DFT results

Crystal, Space group, Case, Theory, Remark, ΔE_sub [eV]
Mg9Si5, P63/m, "Ru substituting for Si (site 1 of 3), 1 in 10", PET-OMat-S (machine-learned potential), -, 1.3
triclinic SnGe6, #2, "Al-for-Sn substitution, substitution level 1/4", r2SCAN, doubtful: it includes the strain energy of another functional's geometry, 0.0
Ti4Ni4Ge3Si5, Pm, "Co substituting for Ni (site 1 of 4), 1 in 8", r²SCAN+rVV10, -, 0.3
Hf2ZrS4Se2, P1, "Sb substituting for Zr, 1 in 4", PET-OMat-S+D3(BJ) (machine-learned potential), -, 4.2